{"formula": "orthorhombic Sr4AlTaO8", "sg": "Cmmm, no. 65", "xc": "DFT-r2SCAN", "modulus of rigidity (G) [GPa]": 80, "E-modulus [GPa]": 202}
{"formula": "orthorhombic CaSn2O4", "sg": "Imma, no. 74", "xc": "DFT-r2SCAN", "modulus of rigidity (G) [GPa]": 19, "E-modulus [GPa]": 53}